With PET-OMAD-S (machine-learned potential), we obtain for RuAg [Pm-3m] a mean atomic volume of 14.9 Å3/atom.

Calculations on Pb₃In₂O₆ [I4/mmm] with SevenNet-0 (machine-learned potential) yield a mean atomic volume of 16.7 Å3/atom.

Calculations on Ta₂CoAl₄ [Cm] with PET-OMat-S (machine-learned potential) yield a mean atomic volume of 15.4 Å3/atom.

With PET-OMAD-S (machine-learned potential), we obtain for CdZrN2 [I41/amd] (+0.5% uniaxial strain along [001]) a mean atomic volume of 12.6 Å3/atom.

Calculations on Fe6PtNi [P4/mmm] (P4/mmm order with 67% unlike pairs) with GGA-PBEsol yield a mean atomic volume of 11.8 Å3/atom.

Calculations on NbIr₂Fe [Cmcm] with MACE-MPA-0 (machine-learned potential) yield a mean atomic volume of 14.4 Å3/atom.

With EAM (force field), we obtain for Ni₂ZrTi [C2/m] (remark: doubtful: it relaxed to a cell whose proportions differ from the given one's by over 8%) a mean atomic volume of 15.0 Å3/atom.

With PET-OMAD-S (machine-learned potential), we obtain for Cd₃HgSSe₃ [Pm] a mean atomic volume of 27.4 Å3/atom.